Simulation summary

Compound & Space group & System & Theory & Remark & Result \\
\hline
Mg2Zn3O5 & R-3m & +2% uniaxial strain along [11-20], other dimensions held & rigid-ion Morse (force field) & - & elastic strain energy 3.604 meV atom⁻¹; uniaxial stress σ (positive in tension) 6.094 GPa \\
NiCo2SiGe & P3m1 & +4.5% shear strain between [11-20] and [0001] & PET-MAD-S 1.6 (machine-learned potential) & - & elastic strain energy 4.877 meV atom⁻¹; shearing stress (τ) 2.907 GPa \\
PbSi2C3 & Imm2 & +2.4% uniaxial strain along [010], other dimensions held & PBEsol+D3(BJ) & - & elastic strain energy 8.573 meV atom⁻¹; uniaxial stress σ (positive in tension) 9.133 GPa \\
BaSrZr2O6 & Pmm2 & -2.4% uniaxial strain along [001] & LDA & - & elastic strain energy 7.427 meV atom⁻¹; uniaxial stress σ (positive in tension) -7.165 GPa \\
Ge5Si9 & R3m & -4.5% biaxial strain in the (0001) plane & MACE-MPA-0 (machine-learned potential) & - & elastic strain energy 53.42 meV atom⁻¹; direction-averaged in-plane stress σip (positive for tension) -9.341 GPa \\
ordered Hf0.75Ti0.25O2 & Immm & +0.75% biaxial strain in the (001) plane & PBEsol & doubtful & elastic strain energy 2.291 meV atom⁻¹ \\
zinc telluride (ZnTe) & F-43m & +1.2% biaxial strain in the (001) plane & SevenNet-0 (machine-learned potential) & - & elastic strain energy 1.183 meV atom⁻¹; direction-averaged in-plane stress σip (positive for tension) 0.531 GPa \\
β-lithium phosphate & Pmn2_1 & -1.5% biaxial strain in the (100) plane & PBE & - & elastic strain energy 2.210 meV atom⁻¹; direction-averaged in-plane stress σip (positive for tension) -2.004 GPa \\
L21 Co2FeAl & - & +1.5% uniaxial strain along [001], other dimensions held & CHGNet 0.3.0 (machine-learned potential) & - & elastic strain energy 1.462 meV atom⁻¹; uniaxial stress σ (positive in tension) 2.710 GPa \\
SnGe10Si & Pm & +0.75% shear strain between [001] and [010] & r2SCAN & - & elastic strain energy 0.200 meV atom⁻¹; shearing stress (τ) 0.348 GPa \\
SnMgSTe & R3m & -1.5% biaxial strain in the (0001) plane, other dimensions held & r2SCAN+rVV10 & - & elastic strain energy 4.269 meV atom⁻¹; direction-averaged in-plane stress σip (positive for tension) -1.832 GPa \\
ordered W0.5Mo0.5Se2 & P-6m2 & +3.6% biaxial strain in the (0001) plane & GFN1-xTB (tight binding) & - & elastic strain energy 26.05 meV atom⁻¹; direction-averaged in-plane stress σip (positive for tension) 5.660 GPa \\
Al2CTe & R3m & +3% shear strain between [1-100] and [0001] & PBE & - & elastic strain energy 1.199 meV atom⁻¹; shearing stress (τ) 0.642 GPa \\
BaCdAs2O7 & P-1 & -1.5% biaxial strain in the (001) plane & CHGNet 0.3.0 (machine-learned potential) & - & elastic strain energy 1.882 meV atom⁻¹; direction-averaged in-plane stress σip (positive for tension) -1.254 GPa \\
Ta2O5 & Cm & +0.75% shear strain between [001] and [010] & MACE-MPA-0 (machine-learned potential) & - & elastic strain energy 0.116 meV atom⁻¹; shearing stress (τ) 0.378 GPa \\
Si6C5Ge & Cm & -4.5% biaxial strain in the (010) plane, other dimensions held & PET-OMAD-S (machine-learned potential) & - & elastic strain energy 77.02 meV atom⁻¹; direction-averaged in-plane stress σip (positive for tension) -25.42 GPa \\
BaSrHf2O6 & P4/mmm & -1.6% biaxial strain in the (110) plane & RPBE & - & elastic strain energy 7.264 meV atom⁻¹; direction-averaged in-plane stress σip (positive for tension) -5.474 GPa \\
Ba3ZrTi2O9 & Amm2 & -3% uniaxial strain along [100] & PET-MAD-S 1.6 (machine-learned potential) & - & elastic strain energy 8.981 meV atom⁻¹; uniaxial stress σ (positive in tension) -6.742 GPa \\
KH2PO3Te & Cm & -1.2% uniaxial strain along [010] & PBEsol & - & elastic strain energy 0.360 meV atom⁻¹; uniaxial stress σ (positive in tension) -0.527 GPa \\
Pb2F2ClBr & P4mm & +3% uniaxial strain along [100], other dimensions held & PET-MAD-S 1.6 (machine-learned potential) & - & elastic strain energy 4.716 meV atom⁻¹; uniaxial stress σ (positive in tension) 2.250 GPa \\
ε-titanium hydride & I4/mmm & +1% biaxial strain in the (110) plane, other dimensions held & PET-OMat-S (machine-learned potential) & - & elastic strain energy 1.007 meV atom⁻¹; direction-averaged in-plane stress σip (positive for tension) 2.143 GPa \\
GdGa2AlO6 & R3 & +1.5% uniaxial strain along [0001] & MACE-MPA-0 (machine-learned potential) & - & elastic strain energy 1.508 meV atom⁻¹; uniaxial stress σ (positive in tension) 3.037 GPa \\
ordered Ge0.5Si0.5O2 & I-4 & -3% uniaxial strain along [100], other dimensions held & PBE & - & elastic strain energy 3.696 meV atom⁻¹; uniaxial stress σ (positive in tension) -2.074 GPa \\
alpha-quartz-type GaAsO4 & P3121 & +1.6% biaxial strain in the (10-10) plane, other dimensions held & PBEsol & - & elastic strain energy 1.368 meV atom⁻¹; direction-averaged in-plane stress σip (positive for tension) 1.350 GPa \\
MgZnO2 & P3m1 & -2% biaxial strain in the (0001) plane & PBE & - & elastic strain energy 6.698 meV atom⁻¹; direction-averaged in-plane stress σip (positive for tension) -4.351 GPa \\
ordered NbAs0.25P0.75 & C2 & +0.8% biaxial strain in the (001) plane & PET-OMat-S (machine-learned potential) & - & elastic strain energy 2.570 meV atom⁻¹; direction-averaged in-plane stress σip (positive for tension) 3.048 GPa \\
WMoSeS2Te & - & sheet, +1.6% uniaxial strain along a shortest lattice vector & PET-OMat-S (machine-learned potential) & - & elastic strain energy 2.424 meV atom⁻¹; 2D uniaxial stress σ (positive in tension) 1.518 N/m \\
FeIr3Sn4 & R3 & +2.4% biaxial strain in the (0001) plane & BLYP & not the ground state; doubtful: it includes the strain energy of another functional's geometry & elastic strain energy -15.29 meV atom⁻¹ \\
BaLiAgGeSe4 & I-4 & +3% uniaxial strain along [001] & PET-MAD-S 1.6+D3(BJ) (machine-learned potential) & - & elastic strain energy 2.165 meV atom⁻¹; uniaxial stress σ (positive in tension) 0.857 GPa \\
rhombohedral bismuth ferrite & - & +3.6% biaxial strain in the (0001) plane & MACE-MPA-0 (machine-learned potential) & - & elastic strain energy 28.86 meV atom⁻¹; direction-averaged in-plane stress σip (positive for tension) 9.333 GPa \\
ordered W0.5Mo0.5N & P3m1 & +1.5% biaxial strain in the (0001) plane & LDA & doubtful & elastic strain energy 10.28 meV atom⁻¹ \\
AgGaOS & Pmm2 & -2.4% biaxial strain in the (010) plane & PET-MAD-S 1.6 (machine-learned potential) & - & elastic strain energy 10.70 meV atom⁻¹; direction-averaged in-plane stress σip (positive for tension) -4.088 GPa \\